Calculated properties

B3LYP-D4/C-PCM predicts that the silicon nitride cluster model Si(OH)<sub>3</sub>-NH<sub>2</sub> in the second intermediate state of its Si–N bond-breaking reaction with aqueous OH⁻ (1 further explicit water, etchant at 1 mol/L, associative path; at this point: adduct) has a length of the Si–N bond to the leaving group of 2.024 Å.